Simulation summary

Within r2SCAN, a free-standing 2.97 nm thick (101) film of tetragonal tungsten disilicide (WSi2) [I4/mmm] (30 atomic layers, both faces Si-terminated and cut 0.99 Å above the next W layer, 300 K, current along [010], by projection on atomic spheres) is found to have a proportion of the total ballistic conductance G_bal in atomic plane 7 from the top (a plane of silicon) of 0.5 %, a proportion of the total ballistic conductance G_bal in atomic plane 8 from the top (a plane of tungsten) of 5.0 %, a proportion of the total ballistic conductance G_bal in atomic plane 9 from the top (a plane of silicon) of 0.4 %, a proportion of the total ballistic conductance G_bal in atomic plane 10 from the top (a plane of silicon) of 0.4 %, a proportion of the total ballistic conductance G_bal in atomic plane 11 from the top (a plane of tungsten) of 3.8 % and a proportion of the total ballistic conductance G_bal in atomic plane 12 from the top (a plane of silicon) of 0.3 %.

Within r2SCAN, a free-standing 0.63 nm thick (100) film of cubic molybdenum (Mo) [Im-3m] (4 atomic layers, with 10.1 N atoms/nm² adsorbed in an ordered layer on the top face, 300 K, current along [001], by projection on atomic spheres) (remark: magnetic here, unlike the bulk, perhaps spuriously; functionals differ widely on its moments) is found to have a fraction of the ballistic conductance carried by the adsorbed N atoms of 3.5 %, a G_layer/G_total (ballistic, layer 1 from the top) of 29.3 %, a G_layer/G_total (ballistic, layer 2 from the top) of 17.7 %, a G_layer/G_total (ballistic, layer 3 from the top) of 12.5 % and a G_layer/G_total (ballistic, layer 4 from the top) of 37.0 %.

Within r2SCAN, a free-standing 3.04 nm thick (110) film of cubic tantalum (Ta) [Im-3m] (13 atomic layers, 300 K, current along [1-1-1], by projection on atomic spheres) (remark: a lower magnetic state may have been missed) is found to have a G_layer/G_total (ballistic, layer 1 from the top) of 7.8 %, a G_layer/G_total (ballistic, layer 2 from the top) of 6.1 %, a G_layer/G_total (ballistic, layer 3 from the top) of 7.7 %, a G_layer/G_total (ballistic, layer 4 from the top) of 8.0 %, a G_layer/G_total (ballistic, layer 5 from the top) of 8.1 % and a G_layer/G_total (ballistic, layer 6 from the top) of 8.2 %.

A free-standing 1.21 nm thick (110) film of cubic nickel monoaluminide (NiAl) [Pm-3m] (6 atomic layers, with 8.6 O atoms/nm² adsorbed in an ordered layer on the top face, 300 K, current along [001], by projection on atomic spheres) was studied in r2SCAN, where its layer-resolved ballistic conductance fraction (layer 6 from the top, mixed Al–Ni plane) equals 20.0 %.

A free-standing 1.16 nm thick (100) film of tetragonal tantalum phosphide (TaP) [I41md] (7 atomic layers, 300 K, current along [010], by projection on atomic spheres) was studied in r2SCAN (remark: magnetic here, unlike the bulk, perhaps spuriously), where its layer-resolved ballistic conductance fraction (layer 1 from the top, mixed Ta–P plane) equals 20.9 %, its layer-resolved ballistic conductance fraction (layer 2 from the top, mixed Ta–P plane) equals 12.1 %, its layer-resolved ballistic conductance fraction (layer 3 from the top, mixed Ta–P plane) equals 13.2 %, its layer-resolved ballistic conductance fraction (layer 4 from the top, mixed Ta–P plane) equals 7.7 %, its layer-resolved ballistic conductance fraction (layer 5 from the top, mixed Ta–P plane) equals 13.2 % and its layer-resolved ballistic conductance fraction (layer 6 from the top, mixed Ta–P plane) equals 12.1 %.

A free-standing 0.69 nm thick (100) film of cubic zirconium nitride (ZrN) [Fm-3m] (3 atomic layers, 300 K, current along [011], by projection on atomic spheres) was studied in r2SCAN, where its layer-resolved ballistic conductance fraction (layer 1 from the top, mixed Zr–N plane) equals 29.0 % and its layer-resolved ballistic conductance fraction (layer 2 from the top, mixed Zr–N plane) equals 41.9 %.

A free-standing 1.3 nm thick (100) film of orthorhombic titanium monosilicide (TiSi) [Pnma] (16 atomic layers, both faces Ti-terminated and cut 0.86 Å above the next Si layer, 300 K, current along [010], by projection on atomic spheres) was studied in r2SCAN (remark: very sensitive to the Fermi level), where its proportion of the total ballistic conductance G_bal in atomic plane 7 from the top (a plane of silicon) equals 0.5 % and its proportion of the total ballistic conductance G_bal in atomic plane 8 from the top (a plane of titanium) equals 10.3 %.

Within r2SCAN, a free-standing 0.76 nm diameter [110] nanowire of Cu [Fm-3m] (10 atoms per repeat, 300 K, current along the wire, by projection on atomic spheres) is found to have a ballistic conductance fraction at undercoordinated sites of 80.0 %.

A free-standing 1.19 nm diameter [111] nanowire of cubic tungsten (W) [Im-3m] (19 atoms per repeat, 300 K, current along the wire, by projection on atomic spheres) was studied in r2SCAN, where its ballistic conductance fraction at undercoordinated sites equals 80.0 %.

A free-standing 0.77 nm diameter [100] nanowire of orthorhombic nickel monosilicide (NiSi) [Pnma] (20 atoms per repeat, as Ni10Si10, 300 K, current along the wire, by projection on atomic spheres) was studied in r2SCAN (remark: partly reconstructed from the ideal cut), where its ballistic conductance fraction at undercoordinated sites equals 90.0 %.

Within r2SCAN, a free-standing 3.91 nm thick (111) film of Al [Fm-3m] (17 atomic layers, 300 K, current along [10-1], by projection on atomic spheres) is found to have a G_layer/G_total (ballistic, layer 1 from the top) of 7.0 %, a G_layer/G_total (ballistic, layer 2 from the top) of 6.2 %, a G_layer/G_total (ballistic, layer 3 from the top) of 5.9 %, a G_layer/G_total (ballistic, layer 4 from the top) of 5.8 %, a G_layer/G_total (ballistic, layer 5 from the top) of 5.7 % and a G_layer/G_total (ballistic, layer 6 from the top) of 5.5 %.

Within PBEsol, a free-standing 0.79 nm thick (0001) film of hexagonal cobalt (Co) [P63/mmc] (4 atomic layers, 300 K, current along [11-20], by projection on atomic spheres) (remark: a lower magnetic state may have been missed) is found to have a G_layer/G_total (ballistic, layer 1 from the top) of 26.6 % and a G_layer/G_total (ballistic, layer 2 from the top) of 23.4 %.

A free-standing 2.41 nm thick (0001) film of hexagonal tungsten carbide (WC) [P-6m2] (17 atomic layers, both faces W-terminated, 300 K, current along [11-20], by projection on atomic spheres) was studied in r2SCAN, where its proportion of the total ballistic conductance G_bal in atomic plane 7 from the top (a plane of tungsten) equals 6.7 %, its proportion of the total ballistic conductance G_bal in atomic plane 8 from the top (a plane of carbon) equals 1.2 % and its proportion of the total ballistic conductance G_bal in atomic plane 9 from the top (a plane of tungsten) equals 6.8 %.

Within r2SCAN, a free-standing 3.07 nm thick (111) film of cubic cobalt disilicide (CoSi2) [Fm-3m] (30 atomic layers, both faces Si-terminated and cut 0.77 Å above the next Co layer, with 8.2 O atoms/nm² adsorbed in an ordered layer on the top face, 300 K, current along [10-1], by projection on atomic spheres) is found to have a fraction of the ballistic conductance carried by the adsorbed O atoms of 1.8 %, a proportion of the total ballistic conductance G_bal in atomic plane 1 from the top (a plane of silicon) of 1.3 %, a proportion of the total ballistic conductance G_bal in atomic plane 2 from the top (a plane of cobalt) of 9.2 %, a proportion of the total ballistic conductance G_bal in atomic plane 3 from the top (a plane of silicon) of 1.3 %, a proportion of the total ballistic conductance G_bal in atomic plane 4 from the top (a plane of silicon) of 0.9 % and a proportion of the total ballistic conductance G_bal in atomic plane 5 from the top (a plane of cobalt) of 7.5 %.

A free-standing 0.8 nm thick (110) film of cubic cobalt aluminide (CoAl) [Pm-3m] (4 atomic layers, with 8.9 O atoms/nm² adsorbed in an ordered layer on the top face, 300 K, current along [001], by projection on atomic spheres) was studied in PBEsol, where its fraction of the ballistic conductance carried by the adsorbed O atoms equals 4.5 %, its layer-resolved ballistic conductance fraction (layer 1 from the top, mixed Al–Co plane) equals 31.8 %, its layer-resolved ballistic conductance fraction (layer 2 from the top, mixed Al–Co plane) equals 23.2 %, its layer-resolved ballistic conductance fraction (layer 3 from the top, mixed Al–Co plane) equals 15.3 % and its layer-resolved ballistic conductance fraction (layer 4 from the top, mixed Al–Co plane) equals 25.2 %.

A free-standing 0.79 nm diameter [0001] nanowire of hexagonal palladium silicide (Pd2Si) [P-62m] (12 atoms per repeat, as Pd8Si4, 300 K, current along the wire, by projection on atomic spheres) was studied in r2SCAN (remark: very sensitive to the Fermi level), where its ballistic conductance fraction at undercoordinated sites equals 82.0 %.